Simulation summary

## Pt$_4$ZnAu$_3$ (Fmm2)
SG4 results
enthalpy of formation: -0.08 eV atom⁻¹

## TaNbCN (P3m1), boron-on-carbon substitution ($\mathrm{B_{C}}$), 1/9 substitution
r2SCAN results
lattice constant a: 3.007 Å
lattice parameter c: 5.737 Å
⟨d⟩ from the doped site to its 6 NNs: 2.261 Å
per-atom volume change ΔV/V$_0$: 0.632 %

## SrAgBiSe$_3$ (P2$_1$/m), (010)-oriented surface, 4.2 Å thick layer
r2SCAN results
E$_{surf}$: 0.41 J m⁻²

## pyrite-type GeN$_2$, (001)-oriented surface, 4.7 Å thick layer
r2SCAN results
IP: 5.30 eV

## BaFeNiP2 (Imm2), Cs substituting for Ba, 1 in 6
r2SCAN results
substitutional energy: 1.94 eV

## Ti$_8$MnCu$_3$ (P4/mmm), cadmium-on-copper substitution ($\mathrm{Cd_{Cu}}$) (site 1 of 2), 1/12 substitution
PBEsol results
substitutional energy: 0.54 eV

## In3GaP2Sb2 (Pm), neutral P vacancy (next to 2 Ga and 2 In), 32-atom cell, from the pure elements
HSE06 results
remark: doubtful: it includes the strain energy of another functional's geometry
defect formation enthalpy ΔH$_f$: 1.70 eV

## TiPt$_9$Pd$_2$ (P4/mmm), silver-on-palladium substitution ($\mathrm{Ag_{Pd}}$), 1/4 substitution
HSE06 results
density of states N(E) averaged over approximately E$_F$ ± 0.4 eV: 0.728 states/eV per atom